DFT results

Within r2SCAN, ZrPdGa2 (Pnma) is found to have an ε1 at 633 nm of 7.7 and an optical dielectric constant (imaginary part, 633 nm) of 31. Within r2SCAN, orthorhombic CrBAsO (Pmc2_1, No. 26) is found to have a largest sphere-integrated spin magnetic moment of 3.12 μ_B and an altermagnetic stabilisation energy, min E_other − min EAM of -277 meV per magnetic atom. CuTeCl6 (C2) was studied in r2SCAN+rVV10, where its magnitude of the Cu spin magnetic moment with spin-orbit coupling equals 0.57 μ_B. orthorhombic Sr2BiAlSe5 (Cmc2_1, No. 36) was studied in r2SCAN + spin-orbit coupling, where its hole-band spin splitting equals 30 meV, its conduction-band spin splitting equals 5 meV and its CB spin-splitting coefficient α equals 0.20 eV Å. rhombohedral ZrTa3Fe8 (R3m, No. 160) was studied in r2SCAN, where its μ_0M_s equals 1.13 T and its spin polarisation P(EF) equals 34 %. cubic ZnBe3Se4 (P-43m, No. 215) was studied in GW (G0W0@r2SCAN), where its calculated bandgap energy equals 4.2 eV. tetragonal Ca5AuGa4 (P4/mmm, No. 123) was studied in r2SCAN, where its unscreened free-electron (Drude) plasma energy equals 5.82 eV, its lowest principal unscreened plasma frequency equals 5.11 eV, its lowest bulk plasmon energy equals 11.31 eV, its plasmonic FOM (−Re ε/Im ε) at 633 nm equals 1.2, its fraction of incident sunlight absorbed by an opaque specimen equals 29 % and its daylight transmittance of a 10 nm film equals 43 %. In the lab, CoTe (hexagonal, P63/mmc) shows a density of 8.8 g/cm³ (298 K). tetragonal CoTe (P4/nmm, No. 129) was studied in r2SCAN+rVV10, where its G equals 23.6 GPa, its Young's modulus equals 56.5 GPa, its Poisson's ratio (μ) equals 0.20, its ρ_calc equals 7.04 g/cm^3, its hydrostatic bulk modulus equals 30.2 GPa and its universal anisotropic index equals 0.55.